DFT results

## InGa2YSc2N6 [Amm2]
GGA-PBEsol results
remark: doubtful: the cell and its end members may not have kept one structure
mixing enthalpy with respect to Amm2 InGa2Sc3N6 and Amm2 InGa2Y3N6: 12.28 meV atom⁻¹

## InGa2Y2ScN6 [Amm2]
GGA-PBEsol results
remark: doubtful: the cell and its end members may not have kept one structure
mixing enthalpy with respect to Amm2 InGa2Sc3N6 and Amm2 InGa2Y3N6: -5.449 meV atom⁻¹